First-principles data

Q: What does r2SCAN on r2SCAN+rVV10 geometries give for an O atom (in C11H10Co2O5; bonded to C; one of 3 alike) of the adsorbed product of the step CCTBA → CO* + C11H10Co2O5* (CCTBA dissociates at its Co-C bond) on clean m-HfO2(-111) (coverage 0.76 per nm²) (remark: the product may have lower forms)?
A: The Bader charge of O (ground state) is -1.15 e and the range of the initial-state O 1s shifts over the like atoms (highest less lowest) is 0.13 eV.

Task: estimate the r2SCAN on r2SCAN+rVV10 geometries result for a surface O atom (bonded to Ir, and to W of the adsorbate; 0.8 Å above the adsorbate-free surface's top heavy atom) beside reacted WOCl4 (split into Cl3OW (on Ir and O) and Cl (on Ir)) on Ir(111)-(2×2)-O (θ = 1/4, fcc sites) (coverage 0.98 per nm²) (remark: other products may be lower).
Answer: Bader charge of O (ground state) -0.87 e and Bader charge of O (with the core hole, counting its charge) -0.64 e

Task: estimate the r2SCAN on r2SCAN+rVV10 geometries result for an O atom (in O2; bonded to O, and to Ge of the surface; one of 2 alike) of reacted O2 (inserted into a surface Ge-Ge bond) on H/Ge(100)-(2×1) (1 ML, one H per dimer atom) (coverage 0.78 per nm²) (remark: other products may be lower; less sure, as electrons probably drifted into a level that the hole pulls down).
Answer: Bader charge of O (with the core hole, counting its charge) -0.39 e and adsorbate's gain of Bader electrons with the core hole (which overstates the charge transfer) 0.61

Task: estimate the r2SCAN on r2SCAN+rVV10 geometries result for a surface O atom (bonded to Si, and to O of the adsorbate; 1.3 Å below the adsorbate-free surface's top heavy atom) beside adsorbed atomic O on α-cristobalite SiO2(101), 4.9 Si-H nm⁻² (coverage 0.61 per nm²) (remark: at best metastable, as a reacted form is lower; a bond of the surface opens; less sure, as electrons probably drifted into a level that the hole pulls down).
Answer: Bader charge of O (with the core hole, counting its charge) -0.46 e

Task: estimate the r2SCAN result for an O monovacancy complexed with substitutional Mg on the Ti site (VO–MgTi) in tetragonal STO (charge 0, on the O site with 2 Ti at 1.96 Å and 4 Sr at 2.76 Å).
Answer: Bader charge of O (one atom 3.4 Å from the defect's centre) -1.33 e, Bader charge of Ti (mean over 2 atoms 3.9 Å from the defect's centre) 2.28 e, Bader charge of Sr (one atom 3.9 Å from the defect's centre) 1.62 e, Bader charge of Ti (one atom 4.8 Å from the defect's centre) 2.29 e and Bader charge of O (one atom 4.9 Å from the defect's centre) -1.26 e

Task: estimate the r2SCAN on r2SCAN+rVV10 geometries result for a surface O atom (bonded to H and 2 La, and to Zr of the adsorbate; 0.2 Å above the adsorbate-free surface's top heavy atom) beside the adsorbed product of the step O-Zr(NEtMe)3* + H2O → O-Zr(NEtMe)2(OH)* + HNEtMe (earlier: Zr(NEtMe)4 binds at O-H and loses NEtMe as HNEtMe) on hydroxylated hexagonal La2O3(0001), with 10.0 OH per nm² (coverage 0.83 per nm²) (remark: one of several forms of this termination; the surface is metastable, as it has a lower form; the product may have lower forms; a little less sure, as it converged slowly).
Answer: Bader charge of O (with the core hole, counting its charge) -0.86 e

Task: estimate the r2SCAN on r2SCAN+rVV10 geometries result for a surface O atom (bonded to H and Zr, and to C of the adsorbate; 0.8 Å above the adsorbate-free surface's top heavy atom) beside intact adsorbed MeCHO on (-111)-oriented monoclinic ZrO2 after surface hydroxylation (4.5 × 10¹⁴ OH/cm² in bridging sites) (coverage 0.75 per nm²) (remark: a bond of the surface opens).
Answer: Bader charge of O (ground state) -1.21 e and Bader charge of O (with the core hole, counting its charge) -0.78 e

Q: What does r2SCAN give for Ge on Al's site next to Zr on Al's site in alpha-Al2O3 (R-3c) (charge -2)?
A: The Bader charge of O (mean over 3 atoms 2.0 Å from the defect's centre) is -1.53 e, the Bader charge of O (mean over 3 atoms 2.6 Å from the defect's centre) is -1.61 e, the Bader charge of Al (mean over 3 atoms 3.2 Å from the defect's centre) is 2.52 e, the Bader charge of O (mean over 3 atoms 3.3 Å from the defect's centre) is -1.62 e, the Bader charge of Al (one atom 3.9 Å from the defect's centre) is 2.43 e and the Bader charge of O (one atom 4.2 Å from the defect's centre) is -1.70 e.